Computed values

At the GGA-PBEsol level, Cr7Pb (space group I4/mmm) (keeping the Cr7Ga lattice) (remark: doubtful) shows a net spin moment of 0.11 μB/atom.
At the HSE level, NiAgPd2Au2 (space group P3m1) (keeping the NiAgPd2In2 lattice) shows a net spin moment of 0.17 μB/atom.